Calculated properties

Within r2SCAN meta-GGA, wurtzite AlN with 16.7% Mg and 16.7% Ti on the cation sublattice ((0001) growth plane, -1% biaxial strain, disorder represented by a single quasi-random Al32Mg8Ti8N48 supercell) (remark: not checked against measurements) is found to have a static permittivity perpendicular to c (at fixed strain) of 9.21 and a static permittivity along c (at fixed strain) of 11.27.
O-doped wurtzite Al0.75Sc0.25N with O on 6.25% of anion sites and charge-compensating vacancies on 2.08% of cation sites ((0001) growth plane, -1% biaxial strain, disorder represented by a single quasi-random Al35Sc12N45O3 supercell) was studied in r2SCAN meta-GGA (remark: not checked against measurements), where its static permittivity perpendicular to c (at fixed strain) equals 8.76 and its static permittivity along c (at fixed strain) equals 11.17.
wurtzite AlN with 8.33% Ca and 8.33% Ti on the cation sublattice ((0001) growth plane, -1% biaxial strain, disorder represented by a single quasi-random Al40Ca4Ti4N48 supercell) was studied in DFT (PBEsol) (remark: not checked against measurements), where its static permittivity perpendicular to c (at fixed strain) equals 9.45 and its static permittivity along c (at fixed strain) equals 11.92.
wurtzite GaN with Mg on 8.33% of the cation sites and Zr on 8.33% of the cation sites ((0001) film at -2% biaxial strain, one quasi-random Ga40Mg4Zr4N48 cell) was studied in DFT-LDA (remark: not checked against measurements), where its static permittivity perpendicular to c (at fixed strain) equals 10.00 and its static permittivity along c (at fixed strain) equals 12.03.
Within DFT (PBEsol), Si-doped wurtzite Al0.75Sc0.25N with Si on 18.8% of cation sites and charge-compensating vacancies on 6.25% of cation sites (fully relaxed, single Al24Sc12Si9N48 SQS) is found to have a static permittivity perpendicular to c (at fixed strain) of 10.02 and a static permittivity along c (at fixed strain) of 17.03.
wurtzite-structure Ga0.75Sc0.25N with 4.17% of its cation sites occupied by Lu (fully relaxed, single Ga34Sc12Lu2N48 SQS) was studied in HSE06 hybrid DFT (remark: not checked against measurements), where its static permittivity perpendicular to c (at fixed strain) equals 10.18 and its static permittivity along c (at fixed strain) equals 12.45.
wurtzite GaN with Mg on 12.5% of the cation sites and Mo on 4.17% of the cation sites (stress-free, one quasi-random Ga40Mg6Mo2N48 cell) was studied in r2SCAN+rVV10 (remark: not checked against measurements), where its static permittivity perpendicular to c (at fixed strain) equals 10.71 and its static permittivity along c (at fixed strain) equals 12.56.
Within r2SCAN meta-GGA, wurtzite-structure GaN with 8.33% of its cation sites occupied by B ((0001) growth plane, -1% biaxial strain, disorder represented by a single quasi-random Ga44B4N48 supercell) (remark: not checked against measurements) is found to have a static permittivity perpendicular to c (at fixed strain) of 9.49 and a static permittivity along c (at fixed strain) of 11.03.